Calculated properties

PbMg2N (space group P63/mmc)
functional: DFT (r2SCAN)
ΔH_f: -0.6 eV atom⁻¹

KSiAsTe (space group Pca21)
functional: r²SCAN, of the electrons alone, at long wavelengths
birefringence Δn: 0.261
index of refraction (n): 2.492